Simulation summary

formula; system; method; result
Si(OH)3-OSi(OH)3 cluster (model of SiO2) at the intermediate of Si-O bond scission by H3O⁺ acid hydrolysis in water; "6 further explicit waters, etchant at 1 mol/L, associative path; at this point: adduct"; ωB97M-V/SMD//B3LYP-D4; "Si–O(leaving group) Wiberg bond index 0.67; IAO charge on the central Si atom 1.89 e; net atomic charge of the leaving O from IAO population analysis -1.02 e"
first intermediate in the aqueous cleavage of the Si-O bond of SiF-O at a corner of the prism Si6O9, on the edge between its two triangles, whose other corners bear H (a cluster model of SiO2) by water; "3 further explicit waters, in pure water, associative path; at this point: adduct"; ωB97M-V/SMD//B3LYP-D4; "Si–O(leaving group) Wiberg bond index 0.66; IAO charge on the central Si atom 1.94 e; net atomic charge of the leaving O from IAO population analysis -1.01 e"
second intermediate in the aqueous cleavage of the Si-O bond of Si(OH)3-OC2H5 (a cluster model of deposited SiO2) by water (helped by H3PO4); "3 further explicit waters, etchant at 1 mol/L, associative path; at this point: adduct"; ωB97M-V/SMD//B3LYP-D4; "Si–O(leaving group) Wiberg bond index 0.30; IAO charge on the central Si atom 1.89 e; net atomic charge of the leaving O from IAO population analysis -0.57 e"
first transition state in the aqueous cleavage of the Si-O bond of Si(NH2)2(OH)-OSiH3 (a cluster model of silicon oxynitride) by HO2⁻ (keeping its O-O bond); "3 further explicit waters, etchant at 1 mol/L, associative path; at this point: Si-O forms and H transfer"; ωB97M-V/SMD//B3LYP-D4; "Si–O(leaving group) Wiberg bond index 0.60; IAO charge on the central Si atom 1.79 e; net atomic charge of the leaving O from IAO population analysis -1.04 e; Si-O WBO (bond being formed) 0.27"
Si(OSiH3)2(OH)-OH (SiO2 cluster model) + H3PO4 + H3O⁺ at TS1 of aqueous Si-O bond cleavage; "3 further explicit waters, etchant at 1 mol/L, its parts already together, associative path; at this point: Si-O forms"; ωB97M-V/SMD//B3LYP-D4; "Si–O(leaving group) Wiberg bond index 0.72; IAO charge on the central Si atom 1.90 e; net atomic charge of the leaving O from IAO population analysis -0.88 e; Si-O WBO (bond being formed) 0.28"
intermediate in the aqueous cleavage of the Si-O bond of SiH(CH3)2-OSiH3 (a cluster model of a silylated oxide or low-k film) by water (helped by H3PO4); "3 further explicit waters, etchant at 1 mol/L, associative path; at this point: adduct"; ωB97M-V/SMD//B3LYP-D4; "Si–O(leaving group) Wiberg bond index 0.37; IAO charge on the central Si atom 1.34 e; net atomic charge of the leaving O from IAO population analysis -0.85 e"
IM2 (aqueous Si–O cleavage by OH⁻, Si(OH)2F-OSiH3 cluster model of SiO2); "6 further explicit waters, etchant at 1 mol/L, associative path; at this point: adduct"; ωB97M-V/SMD//B3LYP-D4; "Si–O(leaving group) Wiberg bond index 0.67; IAO charge on the central Si atom 1.90 e; net atomic charge of the leaving O from IAO population analysis -1.03 e"
the first intermediate in the aqueous cleavage of the Si-O bond of Si(OH)3-OB(OH)3⁻ (a cluster model of borosilicate glass) by H3PO4 with H3O⁺; "3 further explicit waters, etchant at 1 mol/L, its parts already together, associative path; at this point: adduct"; ωB97M-V/SMD//B3LYP-D4; "Si–O(leaving group) Wiberg bond index 0.66; IAO charge on the central Si atom 1.87 e; net atomic charge of the leaving O from IAO population analysis -0.88 e"
third transition state in the aqueous cleavage of the Si-O bond of Si(CF3)(OH)2-OSiH3 (a cluster model of a low-k film or a silane's monolayer) by HF with H3O⁺; "3 further explicit waters, etchant at 1 mol/L, its parts already together, associative path; at this point: Si-O breaks"; ωB97M-V/SMD//B3LYP-D4; "Si–O(leaving group) Wiberg bond index 0.20; IAO charge on the central Si atom 1.80 e; net atomic charge of the leaving O from IAO population analysis -0.86 e"
TS1 for aqueous H3PO4-assisted Si–O hydrolysis of the SiO2 model cluster Si(OSiH3)(OH)2-OH; "3 further explicit waters, etchant at 1 mol/L, associative path; at this point: Si-O forms and H transfer"; ωB97M-V/SMD//B3LYP-D4; "Si–O(leaving group) Wiberg bond index 0.50; IAO charge on the central Si atom 1.90 e; net atomic charge of the leaving O from IAO population analysis -0.78 e; Si-O WBO (bond being formed) 0.34"
second transition state in the aqueous cleavage of the Si-O bond of Si(OH)3-OB(OH)3⁻ (a cluster model of borosilicate glass) by HF with HCl; "3 further explicit waters, etchant at 1 mol/L, its parts already together, associative path; at this point: H transfer"; ωB97M-V/SMD//B3LYP-D4; "Si–O(leaving group) Wiberg bond index 0.71; IAO charge on the central Si atom 1.92 e; net atomic charge of the leaving O from IAO population analysis -0.90 e"
first intermediate in the aqueous cleavage of the Si-O bond of Si(OH)3-OSi(CH3)3 (a cluster model of a silylated oxide or low-k film) by HF; "3 further explicit waters, etchant at 1 mol/L, associative path; at this point: adduct"; ωB97M-V/SMD//B3LYP-D4; "Si–O(leaving group) Wiberg bond index 0.54; IAO charge on the central Si atom 1.90 e; net atomic charge of the leaving O from IAO population analysis -0.97 e; WBI(Si–F, new bond) 0.46"